Simulation summary

At the DFT (PBEsol) level, NaAg3Cl3Br (space group No. 123) shows an ε(0) of 14.

At the PET-OMAD-S (machine-learned potential) level, Mg2CdO3 (space group Pmmm) shows a κ_l,avg (300 K) of 4.470 W/(m·K) and an orientation-averaged phonon thermal conductivity at room temperature for isotopically pure material of 4.514 W/(m·K).